We ran HSE06 on YSeF (space group P63/mmc) (on the lattice of YSF) and found that its average nearest-neighbor distance is 2.530 Å and its average Se-site bond length (4 nearest neighbors) is 2.746 Å.

We ran PBEsol on La₅As₃ (space group P6₃/mcm) (same cell size and shape as La₅Sb₃) and found that its average nearest-neighbor distance is 3.175 Å and its average As-site bond length (9 nearest neighbors) is 3.347 Å.

We ran r2SCAN on Ga5N4P (space group I-4m2) (+1% biaxial strain in the (001) plane, other dimensions held) and found that its average nearest-neighbor distance is 2.024 Å, its d_min(P–first shell) is 2.266 Å and its longest P bond length in the first coordination shell is 2.266 Å.

When Sc₃PtAu₂ (space group P4/mmm) (same cell size and shape as Sc₃PtNi₂) is calculated with r2SCAN, the average nearest-neighbor distance is 2.757 Å and the average Au-site bond length (8 nearest neighbors) is 2.788 Å.

We ran HSE06 on BSb (space group P4₂/mnm) (+2.4% [110]/[001] shear strain) and found that its average nearest-neighbor distance is 2.239 Å, its d_min(Sb–first shell) is 2.234 Å and its longest Sb bond length in the first coordination shell is 2.293 Å.

We ran r2SCAN on RhSn2 (space group Pnma) (+1.8% shear strain between [001] and [100]) and found that its average nearest-neighbor distance is 2.736 Å, its d_min(Sn–first shell) is 2.719 Å and its longest Sn bond length in the first coordination shell is 3.595 Å.

We ran PBEsol on Pt₄Ni₅ (space group I4/mmm) (+1.6% biaxial (001) strain at constant perpendicular cell length) and found that its average nearest-neighbor distance is 2.559 Å, its d_min(Pt–first shell) is 2.540 Å and its longest Pt bond length in the first coordination shell is 2.850 Å.

When Sr₂Bi₂O₇ (space group C2/m) (same cell size and shape as Ba₂Bi₂O₇) is calculated with r2SCAN, the average nearest-neighbor distance is 2.132 Å and the average Sr-site bond length (6 nearest neighbors) is 2.620 Å.

When TlNbF8 (space group Amm2) (on the lattice of ScNbF8) is calculated with PBEsol, the average nearest-neighbor distance is 1.969 Å and the average Tl-site bond length (6 nearest neighbors) is 2.157 Å.

We ran HSE06 on HgAl2Po4 (space group I-4) (+3% biaxial strain in the (001) plane, other dimensions held) and found that its average nearest-neighbor distance is 2.788 Å, its d_min(Hg–first shell) is 2.983 Å and its longest Hg bond length in the first coordination shell is 2.983 Å.

We ran r2SCAN on YZn₂Al (space group P6₃/mmc) (same cell size and shape as YPd₂Al) and found that its average nearest-neighbor distance is 2.705 Å and its average Zn-site bond length (11 nearest neighbors) is 2.876 Å.

We ran HSE06 on Cu₄Ge₂TeSSe₄ (space group Cm) (-3% biaxial (010) strain at constant perpendicular cell length) and found that its average nearest-neighbor distance is 2.331 Å, its d_min(Te–first shell) is 2.499 Å and its longest Te bond length in the first coordination shell is 2.593 Å.

We ran HSE06 on anti-Ruddlesden–Popper Ca₄Bi₂O (+2.4% [001]/[100] shear strain) and found that its average nearest-neighbor distance is 2.718 Å, its d_min(Bi–first shell) is 3.249 Å and its longest Bi bond length in the first coordination shell is 3.381 Å.

When Ga2Al2B3As7 (space group R3m) (on the lattice of Ga2Al2B3P7) is calculated with r2SCAN, the average nearest-neighbor distance is 2.151 Å and the average first-shell bond length around the As site is 2.204 Å.

We ran r2SCAN+rVV10 on Mo₃S₅Se (space group R3) (same cell size and shape as Sn₃S₅Se) and found that its average nearest-neighbor distance is 2.421 Å and its average Mo-site bond length (6 nearest neighbors) is 2.558 Å.

We ran r2SCAN on Ta4VMn5 (space group P4/mmm) (+2% biaxial strain in the (001) plane, other dimensions held) and found that its average nearest-neighbor distance is 2.635 Å, its d_min(Ta–first shell) is 2.655 Å and its longest Ta bond length in the first coordination shell is 3.072 Å.